{"formula": "niobium dioxide bromide", "sg": "P2_1/m, #11", "xc": "HSE06+D3", "magnetization M [μ_B/atom]": 0.00}
{"formula": "thallium bismuth oxide (TlBiO2)", "sg": "P2/c, #13", "xc": "HSE", "magnetization M [μ_B/atom]": 0.00}
{"formula": "intermetallic YNiAl4", "sg": "Cmcm, #63", "xc": "r²SCAN", "magnetization M [μ_B/atom]": 0.00}
{"formula": "NiRhBe2", "sg": "Fm-3m", "xc": "r²SCAN", "magnetization M [μ_B/atom]": 0.00}
{"formula": "InZrTaN4", "sg": "Ima2", "xc": "r²SCAN", "magnetization M [μ_B/atom]": 0.00}
{"formula": "Ag3SbSe3", "sg": "R3c, #161", "xc": "r²SCAN+rVV10", "magnetization M [μ_B/atom]": 0.00}
{"formula": "intermetallic CuTlInGa3", "sg": "P4/nmm, #129", "xc": "r²SCAN", "magnetization M [μ_B/atom]": 0.00}
{"formula": "RbSnSiH", "sg": "P3m1, #156", "xc": "HSE", "magnetization M [μ_B/atom]": 0.00}
{"formula": "α-sodium azide", "xc": "GGA-PBEsol", "magnetization M [μ_B/atom]": 0.00}
{"formula": "YZrSb", "sg": "P4/nmm", "xc": "r²SCAN+rVV10", "remark": "the magnetic order is undecided", "magnetization M [μ_B/atom]": 0.17}
{"formula": "intermetallic TaMoTc2", "sg": "Fm-3m, #225", "xc": "r²SCAN", "magnetization M [μ_B/atom]": 0.00}
{"formula": "P8O17", "sg": "Pm, #6", "xc": "r²SCAN+rVV10", "magnetization M [μ_B/atom]": 0.00}
{"formula": "yttrium bismuth telluride (YBiTe)", "sg": "P4/nmm, #129", "xc": "optB86b-vdW", "magnetization M [μ_B/atom]": 0.00}
{"formula": "sodium lithium gold telluride (Na2LiAuTe2)", "sg": "Pmc2_1, #26", "xc": "r²SCAN+rVV10", "magnetization M [μ_B/atom]": 0.00}
{"formula": "CaPb3Sn", "sg": "Cmmm", "xc": "r²SCAN", "magnetization M [μ_B/atom]": 0.00}
{"formula": "La2(O2)3", "sg": "Pm-3, #200", "xc": "r²SCAN", "magnetization M [μ_B/atom]": 0.00}